r2SCAN meta-GGA gives the (1 0 1) surface plane of ZnCoRhO<sub>4</sub> (space group No. 74) (spin-restricted) (remark: may be polar) a γ<sub>surf</sub> of 2.10 J/m².
r²SCAN+rVV10 predicts that Rb<sub>2</sub>CdGeS<sub>4</sub> (space group No. 29) (temperature: 300) has a four-phonon scattering fraction for heat-carrying modes at 300 K from the Boltzmann transport equation with r2SCAN of 22.8 % and a r2SCAN BTE mean free path Λ<sub>50</sub> at 50% thermal conductivity accumulation at 300 K of 12.2 nm.
r2SCAN meta-GGA gives CoNi<sub>3</sub> (space group No. 187) a volume per atom of 10.6 Å3/atom.
r²SCAN+rVV10 predicts that SnI<sub>3</sub> (space group No. 167) has a formation energy per atom of -0.34 eV/atom.